Simulation summary

trigonal VIn2Te4 [P-3m1, no. 164] by r2SCAN+rVV10 -> cell volume per atom 33 Å^3/atom
ZrSnO3 [I4/m] by DFT-r2SCAN -> cell volume per atom 17 Å^3/atom